Calculations on Cs2PbGeIBr5 in I4mm with PBE (remark: doubtful: it includes the strain energy of another functional's geometry) yield an energy of mixing from Cs2PbGeI6 and Cs2PbGeBr6 in the Fm-3m structure of 3.188 meV/atom.